DFT results

Within hybrid DFT (HSE06), Cu on Sn's site in rutile SnO2 (P42/mnm) (in its lowest form at each charge) (remark: the spin is unsure; not checked against measurements) is found to have a (+/0) level relative to the valence band maximum of 0.39 eV, a pressure coefficient of the (+1/0) transition level relative to the valence band maximum of -12 meV/GPa and a pressure coefficient of the (+1/0) transition level relative to the conduction band, as depth below the CBM of 67 meV/GPa. gaseous Te(vinyl)Cl was studied in PBE0-D3(BJ), where its permanent dipole moment equals 1.92 D, its E_HOMO equals -6.21 eV, its calculated HOMO–LUMO gap equals 3.85 eV, its vibrational zero-point energy equals 112.6 kJ/mol, its standard molar entropy at 298 K equals 329 J/(mol K) and its strongest infrared absorption peak, harmonic wavenumber equals 1655 cm^-1. Within DFT-PBEsol, Zr on Cu's site next to a vacancy of Cu in Cu (Fm-3m) (in the lowest form on its migration path) (remark: this method missed its lab check) is found to have a lowest principal value of the force dipole tensor (positive when it dilates the crystal) of 1.5 eV, a P2, elastic dipole tensor eigenvalue with P1 ≤ P2 ≤ P3 (positive for expansion) of 7.7 eV and a largest eigenvalue of the defect force-dipole tensor (positive when the defect expands the lattice) of 8.6 eV. Within PBE0-D3(BJ), the gas-phase reaction Pb(OtBu)2 → Pb(OtBu) + OtBu is found to have an interatomic distance from lead to the oxygen atom of the leaving ligand in the reactant of 2.103 Å, a Wiberg-Mayer bond order to the leaving group (total) of 0.77, a reciprocal of the compliance constant of the bond that breaks of 219 N/m, a Bader fragment charge of the leaving ligand before dissociation of -0.63 e and an electronic dissociation energy with fragments kept at their geometries in the reactant of 317 kJ/mol. PdBi (#194) ((0001) single crystal, in-plane transport perpendicular to [11-20], fully diffuse surface scattering (p = 0)) was studied in r2SCAN + a Boltzmann size-effect model (remark: not checked against measurements; its bulk resistivity comes from a calculation that missed its lab check), where its 295 K resistivity of a 5 nm-thick film equals 22.3 μΩ·cm, its 295 K resistivity of a 10 nm-thick film equals 16.6 μΩ·cm and its 295 K resistivity of a 20 nm-thick film equals 13.4 μΩ·cm. One NH3 molecule in amorphous Si42C10O64 cell representing H-free SiOC with 9 at.% C (transition state at the bottleneck of one cell, in a ring of 9 Si, 2 C and 7 O atoms, centered 1.57 Å from the nearest atom of the unperturbed glass, shortest contact H–O 1.70 Å) was studied in r2SCAN+rVV10 (remark: the glass is a bond-switching model; for the intact gas, which may also react with the glass), where its molecular Bader charge equals 0.03 e, its maximum bond length in the molecule equals 1.023 Å, its greatest distance moved by any atom of the glass equals 0.89 Å and its strain energy E_strain of the host glass equals 2.52 eV. Within DD-PBE0 on r2SCAN+rVV10 geometries, a rutile-based superlattice of TiO2 and HfO2 layered parallel to the (110) plane (sublayers of 2 and 1 cation planes, respectively, stress-free P-1 structure) (remark: not checked against measurements; the rutile cell can't hold a distortion that may lower it) is found to have a calculated Eg of 3.7 eV. Within r2SCAN+rVV10, layered hexagonal AlN doped with 8.33 cat% In, held flat (epitaxially strained to the (0001) plane of the wurtzite phase at -2% biaxial strain, single Al44In4N48 SQS) (remark: not checked against measurements) is found to have an a of 3.076 Å and a cell length c of 4.667 Å. Ta (#229) ((001)[100] shear loading, all other σij = 0) was studied in DFT-PBEsol, where its shear force per unit deformed area at 21% shear strain equals 13.8 GPa, its shear force per unit deformed area at 22.8% shear strain equals 14.7 GPa and its shear force per unit deformed area at 23.6% shear strain equals 14.9 GPa. Pd5In3 (#55) (r2SCAN-optimized geometry with lattice parameters c < a < b) was studied in r2SCAN + spin-orbit coupling + Boltzmann transport with a constant mean free path (remark: the same calculation in r2SCAN missed its lab check; the mean Hall coefficient's sign depends on the scattering that is assumed), where its ordinary low-field Hall coefficient RH for B ∥ a at 295 K (negative for electrons) equals -2.28 ×10⁻¹⁰ m³/C, its ordinary RH at 295 K (H ∥ b, low-field limit, negative if electron-like) equals -3.64 ×10⁻¹⁰ m³/C, its initial slope dρ_H/dB of the ordinary Hall resistivity at 295 K for B ∥ c (negative if electron-like) equals -0.594 ×10⁻¹⁰ m³/C and its ordinary Hall coefficient R0 in the weak-field limit at 295 K, averaged over directions (negative for electron-like carriers) equals -2.17 ×10⁻¹⁰ m³/C. Within r2SCAN+rVV10, the reaction B-C + H2 → B-H + H-C of one molecule with one B-C bond in amorphous SiBCN with 8 at.% H (Si28B24N54C8H10 model) (at one 1.55 Å bond picked as typical, with the attacked B bonded to 2 N and 1 C, and the leaving C to 2 B and 2 Si at angles of 99°, 111° and 118° to the bond, at the transition state) (remark: the glass is a bond-switching model; other bonds change too) is found to have an imaginary frequency (rest of the glass fixed) of 906 cm^-1, an internuclear distance r between the attacked boron and the leaving carbon of 1.85 Å, a separation between the B under attack and the incoming molecule's attacking H of 1.30 Å, a d(H_attacking–H_transferred) of 1.16 Å and a C(leaving)–H(transferred) distance of 1.33 Å. the gas-phase dissociative electron attachment e⁻ + GeH2Me → GeHMe + H⁻ was studied in r2SCAN-D4//ωB97X-D3(BJ) (remark: not checked against measurements), where its reaction threshold energy from thermochemistry at 0 K equals 1.85 eV. Sn substituting for one Nb atom at a depth of 4.1 Å in Si-terminated NbSi2(10-12) was studied in BEEF-vdW on rescaled rev-vdW-DF2 geometries (remark: the same calculation in rev-vdW-DF2 missed its lab check on pure metals), where its substitution energy referenced to solid α-Sn and solid Nb equals 4.72 eV. A suspended 0.8 nm diameter [0001]-oriented nanowire of Ru (#194) (16 atoms/cell, 300 K, I ∥ wire axis) was studied in RPBE on rescaled r2SCAN geometries (remark: not checked against measurements), where its ballistic conductance Gb with EF shifted by -0.2 eV equals 6.76 G₀, its ballistic conductance Gb with EF shifted by -0.1 eV equals 6.50 G₀, its ballistic conductance Gb with EF shifted by +0.1 eV equals 3.98 G₀ and its ballistic conductance Gb with EF shifted by +0.2 eV equals 5.29 G₀. gaseous SiMe(SiH3)⁻ (doublet, anion of: methyl(silyl)silicon) was studied in ωB97X-D3(BJ), where its E_ZPE equals 1.626 eV. Within detailed balance with unit sticking on optB88-vdW//rev-vdW-DF2, BH3* on Ir(111) (remark: the same calculation in rev-vdW-DF2 missed its lab check on binding energies) is found to have a log10 of the desorption rate constant in s⁻¹ at 200 °C of -10.1, a log10 of the desorption rate constant in s⁻¹ at 300 °C of -5.4 and a log10 of the desorption rate constant in s⁻¹ at 400 °C of -2.2.